Compound & Symmetry & Method & Mean atomic volume [Å³/atom] \\
\hline
Cs2Mn3CrF12 & R-3m & r2SCAN+U & 16 \\